Calculated properties

Re₂SiTi (space group Fm-3m, No. 225) by PBE → average volume per atom 14.2 Å^3/atom
BaNa₂O₅W (space group Ama2, No. 40) by HSE06 → calculated smallest direct gap 4.84 eV